Calculated properties

Calculations on rhombohedral Cd6TeO6F6 [R-3] with r2SCAN meta-GGA yield an energy of formation of -1.9 eV per atom.

With r2SCAN meta-GGA, we obtain for trigonal Cs2GeH3 [P3m1] an energy of formation of -0.1 eV per atom.

Calculations on SiC [P42/mnm] with HSE06 hybrid DFT yield an energy of formation of -0.2 eV per atom. In the lab, SiC (β, cubic, F-43m) shows a formation enthalpy of -65.3 kJ/mol (298 K).

With r2SCAN meta-GGA, we obtain for monoclinic ordered Ga0.6Al1.4Se3 [Cc] an energy of formation of -0.9 eV per atom.

With r2SCAN meta-GGA, we obtain for monoclinic La2Se3O10 [C2/c] an energy of formation of -1.9 eV per atom.

Calculations on TiTaO4 [P21/c] with r2SCAN+U yield an energy of formation of -3.2 eV per atom.

Calculations on monoclinic Ba4Bi2Cd2O12 [Cm] with r2SCAN meta-GGA yield an energy of formation of -1.8 eV per atom.

Calculations on Mg2CdAs2 [P-3m1] with r2SCAN+rVV10 yield an energy of formation of -0.5 eV per atom.

Calculations on triclinic Ta7Cu3O19 [P-1] with r2SCAN+U yield an energy of formation of -2.8 eV per atom.

With r2SCAN meta-GGA, we obtain for LuTiN2 [R-3m] an energy of formation of -1.9 eV per atom.

With r2SCAN meta-GGA, we obtain for tetragonal Fe8Tl5Te10 [I4/m] an energy of formation of -0.2 eV per atom.

Calculations on trigonal molybdic oxide [P31c] with HSE06 hybrid DFT yield an energy of formation of -1.8 eV per atom. Measurements on MoO3 (molybdite, Pnma) find a formation enthalpy of -745.2 kJ/mol (298 K).